DFT results

Compound & Space group & System & Functional & Nearest-neighbor Fe-As distance (charge state +2) [angstrom] & Nearest-neighbor Fe-Ga distance (charge state +1) [angstrom] & Nearest-neighbor Fe-Ga distance (charge state 0) [angstrom] \\
\hline
Ga7AlAs8 & F-43m & interstitial Fe, an ordered alloy & r²SCAN & 2.46 & 2.53 & 2.46 \\